{"formula": "La12MgIn3", "sg": "P4/mmm", "case": "(100) surface, ending in La4MgIn3 over 8 La", "xc": "r2SCAN meta-GGA", "work function [eV]": 2.71}
{"formula": "Y2PdSi3", "sg": "Fmmm", "case": "(001) surface, ending in half a plane of Y over 2 Si", "xc": "r2SCAN meta-GGA", "outer atoms move out from slab middle (Y) [Å]": -0.21}
{"formula": "Mg3Se4Zn", "sg": "P-43m", "case": "substitutional Al impurity at the Zn site, in the growth environment that most promotes this defect", "xc": "r2SCAN+rVV10 with HSE06 band edges", "formation energy with Fermi level at valence band top (charge +1) [eV]": -2.06, "formation energy with Fermi level at valence band top (charge 0) [eV]": 1.14, "formation energy with Fermi level at valence band top (charge -1) [eV]": 4.70}
{"formula": "MoS2Se2W", "sg": "P-6m2", "case": "substitutional F impurity at the S site", "xc": "r2SCAN+rVV10 with HSE06 band edges", "zero phonon line (electron capture at charge +1) [eV]": 0.80, "relaxation energy (electron capture at charge +1) [eV]": 0.43, "mean phonon energy (electron capture at charge +1) [meV]": 18, "lower bound on the Huang Rhys factor (electron capture at charge +1)": 23.8, "classical barrier to nonradiative capture (electron capture at charge +1) [eV]": 0.08, "emission peak if radiative (electron capture at charge +1) [eV]": 0.37}
{"formula": "strontium thiocyanate", "sg": "C2/c", "case": "missing S atom, in equilibrium with the host's decomposition products", "xc": "r2SCAN with HSE06 band edges", "remark": "further charges may be stable", "formation energy with Fermi level in mid gap [eV]": 1.51}
{"formula": "Al7S10", "sg": "R32", "case": "(10-10) facet, top layer S (out of Al3S), then a half layer of S, Al (out of AlS), AlS2, S, S (out of AlS), a half layer of S, 3 Al (out of Al3S) and S, from the bulk band edges", "xc": "r2SCAN meta-GGA", "ionization potential [eV]": 6.67}
{"formula": "cesium europium bromide", "sg": "Pnma", "case": "(010) facet, top layer a half layer of CsBr, then Br", "xc": "r2SCAN+rVV10", "moment within spheres of topmost atoms (Eu) [μB]": 6.88}
{"formula": "cubic K2O3Sn2", "case": "(211) facet, top layer O (out of KSnO), then Sn, from the bulk band edges", "xc": "HSE06 hybrid DFT", "ionization potential [eV]": 3.37}